First-principles data

Compound, Symmetry, System, Theory, Remark, Result, measured
V7Ni2Sb8, "Cm, no. 8", -, r2SCAN, -, magnetic moment 0.1 μ_B/atom, -
K3Mo5O15, P4/mbm, -, r²SCAN+U, -, ρ_calc 4.74 g/cc; E_compound − E_competing phases 45 meV per atom; DOS(EF) 0.11 per eV per atom, -
Ta5WOs3Cu, R3m, -, PBE, -, volume per atom 16 Å^3/atom, -
K2AgAsSe4, I-42m, -, r²SCAN+rVV10, -, magnetic moment 0.0 μ_B/atom, -
Hg7O6Cl2, P-1, -, r²SCAN+rVV10, -, magnitude of the lattice energy 578.6 kJ mol⁻¹, -
TmCoNi3B4, "Pmn2_1, no. 31", -, PBE, -, incompressibility 217 GPa, -
Li10Sm2Zn3, "I4/mmm, no. 139", -, r2SCAN, -, E_form -0.1 eV/atom, -
BaGdThAs3, "P3m1, no. 156", compare: mixture, RPBE, -, V0 (RPBE) 30.75 Å^3/atom; E_form (GGA-RPBE) -1.324 eV/atom; largest atomic magnetic moment calculated with the RPBE functional 6.93 μB, -
NaCaAsO4, "Pnma, no. 62", -, r2SCAN, -, magnetic moment 0.0 μ_B/atom, -
Y3MnAu5, R-3, -, r2SCAN, the magnetic order is undecided, maximum atomic magnetic moment μ_max 4.21 μB; saturation magnetisation μ_0M_s 0.00 T; absolute DOS spin polarization at EF 0.0 %; energy of the lowest non-ferromagnetic order relative to the ferromagnetic state -4 meV per magnetic atom, -
KPt2B2, I4/mmm, -, r2SCAN, -, volume per atom 19 Å^3/atom, -
TaOBr3, P42/mnm, -, r²SCAN+rVV10, -, volume per atom 26 Å^3/atom, -
LiLuO2, Pnma, element: Lu, "PBEsol, harmonic", -, "lowest Γ-point optical phonon frequency (PBEsol, negative if imaginary) 54 1/cm; PBEsol maximum zone-center phonon frequency without the nonanalytic term 678 1/cm; PBEsol frequency of the softest cell-doubling mode (negative values denote imaginary modes) 36 1/cm; largest imaginary phonon frequency from PBEsol (shown as negative, 0 if none) 0 1/cm; ω_max (PBEsol phonons) 697 1/cm; average phonon wavenumber in GGA-PBEsol 337 1/cm", -
UO2(OH)2·H2O, "Pnc2, no. 30", -, r²SCAN+D4, -, ρ_calc 4.68 g/cc, "UO3(H2O)2 (β, Pbca): density = 4.9 g/cm³"
Rb2Al2H3, C2/m, "gap: HSE06, wavelength: 589, thickness: 500", r²SCAN with independent particles and HSE06's gap, -, electronic contribution to the relative permittivity at the independent-particle level 5.95, -
MgZnB2O5, "P-1, no. 2", -, r²SCAN+rVV10, -, shear modulus G 54 GPa; Young's modulus E 144 GPa, -